{"compound": "Ti2NbMoN2", "space_group": "P4mm", "method": "BEEF-vdW", "remark": "doubtful: the cells may differ in a second way, such as a distortion that only some of them made, so their differences needn't come from the stated change", "energy of mixing from TiMoN and TiNbN in the P4/nmm structure [meV/atom]": 34.35}